Calculated properties

When Ni on S's site in free-standing monolayer 2H-WS2 is calculated with r²SCAN+rVV10 (remark: not checked against measurements), the formation energy when neutral (from fcc Ni and α-S) is 3.70 eV.
We ran r²SCAN+rVV10 on the ligand transfer F* + Si(CH3)4 → CH3* + SiF(CH3)3, which hands CH3 to a top Al atom (originally bonded to 2 O and 2 F) on amorphous Al2O3 film surface carrying 7.2 fluorine atoms per nm² (1.11 nm² cell) (remark: one patch of a glass that a learned potential made; the surface is metastable, as it has a lower form) and found that its C-Al distance at the transition state (a bond that the reaction forms) is 1.99 Å, its Si-F distance at the transition state (a bond that the reaction forms) is 2.07 Å, its Si-C distance at the transition state (a bond that the reaction breaks) is 2.55 Å and its lower bound on the transition state's imaginary frequency is 136 cm-1.
When an O atom (bonded to 1 In, 1 Ga and 1 Zn at 1.88 to 2.07 Å) in a-InGaZnO4 (cooling rate 270 K/ps) (defect-free, quenched sample 2) is calculated with r2SCAN (remark: such values missed their lab check; a learned potential made the glass), the quadrupole coupling C_Q of ¹⁷O is 4.28 MHz and the field-gradient asymmetry η is 0.34.
We ran r²SCAN+rVV10 on a Ge atom (bonded to 4 I) of gaseous germanium tetraiodide (GeI4) (isolated molecule) and found that its bond length Ge-I is 2.51 Å.
We ran ωB97M-V/C-PCM//B3LYP-D4 on the aqueous cleavage of the B-N bond of B(OH)2-NHB(NH2)2 (a cluster model of boron nitride) by acid hydrolysis with H3O⁺ (3 further explicit waters, etchant at 1 mol/L, associative path) (remark: this method missed its lab check) and found that its Gibbs energy of the reactant complex relative to the separated reactants (25 °C) is -12.3 kJ/mol, its Gibbs energy of the first transition state relative to the separated reactants (B-O forms, 25 °C) is 29.3 kJ/mol, its Gibbs energy of the first intermediate relative to the separated reactants (adduct, 25 °C) is 19.0 kJ/mol, its Gibbs energy of the second transition state relative to the separated reactants (H transfer, 25 °C) is 29.6 kJ/mol, its Gibbs energy of the second intermediate relative to the separated reactants (adduct, 25 °C) is 17.2 kJ/mol and its Gibbs energy of the product complex relative to the separated reactants (25 °C) is -33.0 kJ/mol.
When an O atom (bonded to 3 In and 1 Zn at 2.06 to 2.33 Å) in amorphous phase of In-Ga-Zn-O with 4:1:1 cation stoichiometry (defect-free, quenched sample 2) is calculated with HSE06 on r²SCAN geometries (remark: such values missed their lab check; a learned potential made the glass), the quadrupole coupling C_Q of ¹⁷O is 2.64 MHz.
We ran r²SCAN+rVV10 on the reaction [C2H3O2]* + Hf(MeCp)2Me(OMe) → Me* + [C2H3O2]Hf(MeCp)2(OMe)* (Hf(MeCp)2Me(OMe) = methoxo(methyl)bis(methylcyclopentadienyl)hafnium) at a full inhibitor layer of acetic acid (bound by AcOH → C2H3O2* + ½ H2; 7.6 per nm²), less one molecule per cell, on clean Ru(0001) (1.57 nm² cell) (remark: an unconfirmed saddle) and found that its Bader charge of the reacting Ru atom at the transition state is 0.05 e, its Bader charge of the reacting O atom at the transition state is -1.29 e, its Bader charge of the reacting Hf atom at the transition state is 2.36 e and its Bader charge of the reacting C atom at the transition state is -0.34 e.
When MeOH adsorbed on amorphous HfO2 with 6.7 F per nm² (coverage 0.84 per nm², intact) is calculated with HSE06-D3//r²SCAN+rVV10 (remark: not checked against measurements; one small patch, and a learned potential made the glass; the surface is metastable, as it has a lower form; a bond of the surface opens), the adsorption energy (negative if bound) is -1.46 eV.